Compound; System; Method; Remark; Median lowest-site insertion energy E_ins (5 cells, free-gas reference, negative = bound) [eV]
amorphous GeS2; one N2 molecule; PBE0-D3(BJ) on r2SCAN+rVV10 geometries; "not checked against measurements; a learned potential made the glass"; -0.22